First-principles data

Task: estimate the WC result for tetragonal Zr2N (No. 136).
Answer: density of electronic states g(E) within roughly 0.2 eV on either side of the Fermi level 0.523 states/eV per atom

Task: estimate the HISS result for monoclinic AlGaZn2 (No. 12).
Answer: density of electronic states g(E) within roughly 0.2 eV on either side of the Fermi level 0.263 states/eV per atom and mean magnitude of the group velocity on the Fermi surface 15.36 10⁵ m/s

Task: estimate the DFT (PBEsol) result for hexagonal Ti3Ta4 (No. 191).
Answer: density of electronic states g(E) within roughly 0.2 eV on either side of the Fermi level 1.464 states/eV per atom, G_VRH 25.15 GPa, E_VRH 71.69 GPa, C11 184.8 GPa, C12 128.7 GPa and C13 146.0 GPa

Q: What does DFT-LDA give for tetragonal ZnHfCd (No. 107)?
A: The density of electronic states g(E) within roughly 0.2 eV on either side of the Fermi level is 0.522 states/eV per atom and the mean magnitude of the group velocity on the Fermi surface is 5.601 10⁵ m/s.

Q: What does DFT-LDA give for hexagonal RhMo2C (No. 194)?
A: The density of electronic states g(E) within roughly 0.2 eV on either side of the Fermi level is 0.712 states/eV per atom.

Q: What does hybrid DFT (HSE06) give for orthorhombic Al3La (No. 59)?
A: The density of electronic states g(E) within roughly 0.2 eV on either side of the Fermi level is 0.308 states/eV per atom.

Q: What does DFT (r2SCAN) give for RuCuAl (P-3m1)?
A: The density of electronic states g(E) within roughly 0.2 eV on either side of the Fermi level is 0.564 states/eV per atom, the Drude plasma energy ħω_p averaged over directions is 4.699 eV, the in-plane Drude plasma frequency is 4.604 eV, the Drude plasma energy ħω_p along the c axis is 4.882 eV, the (ρλ)_avg over directions is 10.34 10⁻¹⁶ Ω m² and the ρ_0λ within the basal plane is 10.94 10⁻¹⁶ Ω m².

Task: estimate the DFT (PBEsol) result for WMoN2 (P3m1).
Answer: density of electronic states g(E) within roughly 0.2 eV on either side of the Fermi level 0.649 states/eV per atom, mean magnitude of the group velocity on the Fermi surface 3.700 10⁵ m/s, G_VRH 77.43 GPa, E_VRH 214.0 GPa, C11 373.8 GPa and C12 208.5 GPa